DFT results

According to r2SCAN+rVV10, the (111) surface of SbTe5 [P2/m] has a work function Φ of 4.64 eV.

According to r2SCAN, intrinsic part, bands filled at 300 K, Ta6W3Re [P2_1/m, #11] has an intrinsic spin Hall conductivity calculated with r²SCAN of -394 ħ/e S/cm.

According to r2SCAN, Sc3InO2 [Pmmn, #59] has a magnetization M of 0.00 μB per atom.

At the r2SCAN level, Zr3TaFe8(11-26) surface [R3m, #160] shows a surface energy γ of 2.48 J/m2.

According to r2SCAN+U, Ba3Cu2O5 [Immm, #71] has a calculated density of 6.31 g/cm3 and a formation energy ΔEcp relative to the most competing phases of 25 meV per atom.

At the AMSET without the carriers' screening of phonons (r2SCAN's bands fitted to HSE06's, with spin-orbit coupling) level, Mg2Cd3TeS4 [I-4m2, #119] shows a ratio of POP to total scattering rate for holes in the pristine crystal at T = 600 K of 83 %, a ratio of the maximum p-type power factor along the best axis to the worst-axis power factor at the same carrier concentration (AMSET, 600 K) of 1000, a maximum p-type power factor along the best axis at 600 K from AMSET of 18.9 μW/(cm K²), a σ (p = 10¹⁹ cm⁻³, 600 K, AMSET) of 10 S/cm and an AMSET carrier mobility at a p-type doping level of 10¹⁹ cm⁻³ and T = 600 K of 6 cm²/(V s).

At the perturbation theory (r2SCAN) level, Bi2Sb2Te3Se3 [R3m, #160] shows an optical dielectric constant (AMSET input) of 22.6.

At the r2SCAN level, the (110) surface of Sc3AuO [Imma] shows a surface energy γ of 1.70 J/m2.